Crystal; Symmetry; Method; Result
Ca2Pt7GaP3; #119; r2SCAN; "Ga quadrupolar coupling magnitude 2.04 MHz; Ga NQR frequency ν_NQR (highest line) 1.02 MHz"
CsNa2SbS4; #121; r2SCAN+rVV10; "Na quadrupolar coupling magnitude 3.28 MHz; Na NQR frequency ν_NQR (highest line) 1.64 MHz; Vzz(Sb) 0.148 ×10²¹ V/m²; (Vxx − Vyy)/Vzz at the Sb site 0.00; Sb quadrupolar coupling magnitude 1.94 MHz; Sb NQR frequency ν_NQR (highest line) 0.581 MHz"
LaPdAl5; #123; r2SCAN; "Pd quadrupolar coupling magnitude 28.4 MHz; Pd NQR frequency ν_NQR (highest line) 8.53 MHz"
Na3CoSc3O8; #166; r2SCAN+U; "Co quadrupolar coupling magnitude 123 MHz; Co NQR frequency ν_NQR (highest line) 26.3 MHz; Vzz(Sc) 4.74 ×10²¹ V/m²; (Vxx − Vyy)/Vzz at the Sc site 0.10; Sc quadrupolar coupling magnitude 25.2 MHz; Sc NQR frequency ν_NQR (highest line) 5.39 MHz"
Bi2OF4; C2/c; r2SCAN; "O quadrupolar coupling magnitude 0.959 MHz; O NQR frequency ν_NQR (highest line) 0.266 MHz"
Sr2CaAg; #62; r2SCAN; "Ca quadrupolar coupling magnitude 1.72 MHz; Ca NQR frequency ν_NQR (highest line) 0.367 MHz; Vzz(Ag) -3.72 ×10²¹ V/m²; (Vxx − Vyy)/Vzz at the Ag site 0.92"
MgIn6Br8; R-3; r2SCAN+rVV10; "In quadrupolar coupling magnitude 79.5 MHz; In NQR frequency ν_NQR (highest line) 13.0 MHz"
Ti2Ir3Al2; R-3m; r2SCAN; "Al quadrupolar coupling magnitude 7.67 MHz; Al NQR frequency ν_NQR (highest line) 2.30 MHz"
BaPd5Sb2; #71; r2SCAN; "Sb quadrupolar coupling magnitude 245 MHz; Sb NQR frequency ν_NQR (highest line) 66.6 MHz"
RbCr(SO4)2; P-3; r2SCAN+U; "Cr quadrupolar coupling magnitude 2.93 MHz; Cr NQR frequency ν_NQR (highest line) 1.46 MHz; Vzz(S) -3.20 ×10²¹ V/m²; (Vxx − Vyy)/Vzz at the S site 0.00; S quadrupolar coupling magnitude 5.37 MHz; S NQR frequency ν_NQR (highest line) 2.68 MHz"
LiReBr6; #12; r2SCAN+rVV10; "Re quadrupolar coupling magnitude 304 MHz; Re NQR frequency ν_NQR (highest line) 91.1 MHz"
Ba2ScAlTe5; Cmc21; r2SCAN+rVV10; "Al quadrupolar coupling magnitude 4.32 MHz; Al NQR frequency ν_NQR (highest line) 1.23 MHz"
Ra2InO3Br; P4/nmm; r2SCAN; "Br quadrupolar coupling magnitude 35.9 MHz; Br NQR frequency ν_NQR (highest line) 18.0 MHz"
C20H22F4I2N4O2; #2; r2SCAN+rVV10; "I quadrupolar coupling magnitude 2015 MHz; I NQR frequency ν_NQR (highest line) 604 MHz"
RbBaPS4; Pnma; r2SCAN+rVV10; "Ba quadrupolar coupling magnitude 35.5 MHz; Ba NQR frequency ν_NQR (highest line) 18.3 MHz; Vzz(P) 0.50 ×10²¹ V/m²; (Vxx − Vyy)/Vzz at the P site 0.37"
RbSbTeO6; #149; r2SCAN; "O quadrupolar coupling magnitude 6.82 MHz; O NQR frequency ν_NQR (highest line) 1.85 MHz"